DFT results

compound	space group	system	method	remark	result
clean β-Si3N4(0001) surface	-	band of the torsion of CH3 bonded to N (mixed with the skeletal bend at Si bonded to three C and N; one mode per cell) at the reacting site after the step SiMe3(NMe2) → SiMe3* + NMe2*, cell covering 1.5 square nanometres	r²SCAN+rVV10	not checked against measurements; the product may have lower forms; less sure, as it couples to atoms that were held	out-of-plane IR intensity per cell 1.6 km/mol
bulk AlP (F-43m) in which 3.12% of the phosphorus sites are occupied by selenium (impurity density 7.6×10²⁰ cm⁻³)	-	periodic dopants in the neutral charge state, lattice vectors of the r2SCAN-relaxed undoped host, spin-orbit effects omitted	LAK on r²SCAN geometries	not checked against measurements	free-electron count per dopant 1
H-precovered AlN(0001), reaction site excepted	-	reaction H2(g) + C2H5* → H* + C2H6(g) (exchange with a surface group; the molecule's H atom bonds to the surface group's C atom, and the rest of the molecule stays on the surface) at a surface Al atom, θ(H) = 3/4, H adsorbed on a neighbouring Al atom, in-plane cell area 1.00 nm²	ωB97M-V//r²SCAN+rVV10	not checked against measurements	energy of the separated products relative to the separated reactants 0.33 eV; overall reaction energy at the best site found, separated reactants to separated products 0.18 eV
bare α-Al2O3(0001)	-	surface Al atom (bonded to 3 O, and to Cl of the adsorbate; 0.3 Å above the adsorbate-free surface's top heavy atom; one of 3 alike) beside intact adsorbed NbCl5, coverage 0.73 per nm²	HSE06 ΔSCF on r²SCAN+rVV10 geometries	its lab check passed, but had no case like this; its calibration, in a metal, may not carry over; at best metastable, as a reacted form is lower	E_B(Al 2p3/2) (adsorbate-free surface E_vac = 0, calibrated to one experimental line) 78.84 eV
pristine Ru(0001)	-	band of the torsion of CH3 bonded to three Ru (mixed with the rock of CH3 bonded to three Ru; 3 modes per cell) at the reacting site after the step AlMe2* → AlMe* + Me* (earlier: AlMe3 monomer dissociates at its bond to Me), cell covering 1.0 square nanometres	r²SCAN+rVV10	such values missed their lab check in r2SCAN+rVV10; one Me had left the Al atom beforehand, which the equation doesn't show; the product may have lower forms	ω_harm (intensity-weighted mean) 481 cm-1; harmonic wavenumber after deuteration (H → D) 341 cm-1
gas-phase oxygen transfer Ru(cymene) + N2O → RuO(cymene) + N2	-	cymene: p-cymene	ωB97M-V//ωB97X-D3(BJ) (ωB97X-V for some structures)	this method missed its lab check on activation energies; a far lower saddle may exist	ΔH_TS (T = 298 K, triplet, step 2/2, rel. to separated reactants) -86.4 kJ mol⁻¹
BN	-	recoiling B atom, hexagonal BN structure, atom with 3 N neighbours, 192 atoms at 0 K, lattice from r2SCAN+rVV10, recoil direction [0.82 0.18 -1 0.92] (69° from a bond), passing 0.7 Å from the B atom 4.3 Å along the path, one run with a 35.7 eV recoil	r²SCAN molecular dynamics	-	kinetic energy of the primary knock-on atom at 23.22 fs 2.23 eV; kinetic energy of the primary knock-on atom at 35.12 fs 1.06 eV; kinetic energy of the primary knock-on atom at 51.38 fs 2.17 eV; kinetic energy of the primary knock-on atom at 76.3 fs 0.12 eV; kinetic energy of the primary knock-on atom at 115.1 fs 1.12 eV; kinetic energy of the primary knock-on atom at 173.04 fs 0.38 eV
InGaZnO4	P2/m	Tc on Ga's site, Ga and Zn ordered in rows, charge 0, spin 2, about Cs symmetry, nucleus: In with 6 O at 2.15 to 2.29 Å, 3.77 Å from the atom with the most spin	PBEsol on HSE06 geometries	-	C_Q(¹¹⁵In) 218 MHz; Voronoi atomic spin population ρ 0.005 electrons
EtCp adsorbed on Ni/Si-terminated NiSi(111) precovered with 1.9 (EtCp) per nm²	-	1.54 nm² of surface per periodic cell	RPBE//rev-vdW-DF2	the same calculation in rev-vdW-DF2 missed its lab check on clean surfaces	E_f (vs. CH4(g), H2(g)) 7.65 eV
bare Ag(111)	-	ordered monolayer of the carboxylic acid C7H6O2 (R-COOH → RCOO* + ½ H2, R = phenyl), 3.97 molecules per nm², 2 per cell	rev-vdW-DF2	this kind of calculation missed its lab check; such tilts were far too large	mean tilt angle θ of the tails relative to the surface normal 20 deg
MgO	-	titanium-vacancy pair (Ti_Mg–V_Mg), charge -1, spin 1/2, about Cs symmetry, nucleus: O with 1 Ti at 2.10 Å and 5 Mg at 2.11 to 2.12 Å, 2.1 Å from the atom with the most spin, mean of 2 alike	hybrid DFT (HSE06)	-	isotropic part of the ¹⁷O hyperfine tensor 0.64 MHz; ¹⁷O dipolar hyperfine coupling T (A∥ = a_iso + 2T) -3.81 MHz; ¹⁷O NQCC 0.80 MHz; quadrupole asymmetry parameter 0.79; Voronoi atomic spin population ρ 0.027 electrons; site-projected net spin of p character (PAW sphere) 0.009 electrons
amorphous In-Ga-Zn oxide (In:Ga:Zn = 2:3:1)	-	Ga atom (neighbours O at 1.80, 1.81, 1.82 and 1.91 Å; nearest metal Ga at 2.81 Å; 2.28 Å from the defect) at an O vacancy (charge +2; the missing O was bonded to 1 In and 2 Ga; nearest metals Ga at 2.3 Å, Ga at 2.4 Å, In at 2.6 Å, Zn at 2.8 Å and Ga at 3.1 Å)	LAK on r²SCAN geometries	such values missed their lab check; a learned potential made the glass; includes a lasting rearrangement of the glass	NQCC C_Q for Ga-71 18.5 MHz; η (EFG) 0.37
bare Cu(111) surface	-	surface Cu atom (bonded to 9 Cu, and to Cl of the adsorbate; 0.2 Å above the adsorbate-free surface's top heavy atom; one of 3 alike) beside intact adsorbed InCl3, surface coverage 1.14 nm⁻²	r²SCAN+rVV10	at best metastable, as a reacted form is lower	shortest Cu-Cu bond distance 2.52 Å; longest Cu-Cu bond distance 2.66 Å; substrate–adsorbate bond distance d(Cu–Cl) 2.53 Å
pristine RuAl(110)	-	ordered monolayer of the phosphonic acid C12H27O3P (R-PO(OH)2 → RPO3H* + ½ H2, R = dodecyl), 3.99 × 10¹⁴ molecules/cm², 1 per cell	r²SCAN+rVV10 on rev-vdW-DF2 geometries	not checked against measurements; r2SCAN+rVV10's magnetism here may be an artefact	ΔE_rxn per molecule (vs uncoated surface + gas, negative if favourable) -2.79 eV; φ (uncoated substrate) 4.81 eV
amorphous multicomponent oxide with In, Ga and Zn cations in a mole ratio of 1:1:2	-	Ga atom (bonded to 4 O; 3.60 Å from the defect) at interstitial H (charge -1; as H on metal; nearest metals Zn at 1.6 Å, Ga at 1.8 Å, Zn at 2.9 Å, Ga at 3.0 Å and Ga at 3.3 Å)	DFT (r2SCAN)	such values missed their lab check; a learned potential made the glass; usually not the lowest form at this charge; includes a lasting rearrangement of the glass	NQCC C_Q for Ga-71 -11.5 MHz; η (EFG) 0.60
rutile GeO2	P42/mnm	nitrogen-nitrogen pair (N_O–N_O), lowest-energy configuration for each charge state	hybrid DFT (HSE06)	not checked against measurements	formation energy relative to the unstrained crystal at -1.5% hydrostatic volume strain, charge +2, Fermi energy at the valence band edge 276 meV; formation energy relative to the unstrained crystal at +1.5% hydrostatic volume strain, charge +2, Fermi energy at the valence band edge -283 meV; formation enthalpy change of the defect in charge state +2 with -2% equibiaxial strain in the (001) plane, Fermi energy at the valence-band edge 471 meV; formation enthalpy change of the defect in charge state +2 with +2% equibiaxial strain in the (001) plane, Fermi energy at the valence-band edge -543 meV; formation energy at -1% strain under [100] uniaxial stress relative to the unstrained crystal, charge state +2, energetically most favourable orientation, Fermi level at the valence band maximum 32 meV; formation energy at +1% strain under [100] uniaxial stress relative to the unstrained crystal, charge state +2, energetically most favourable orientation, Fermi level at the valence band maximum -106 meV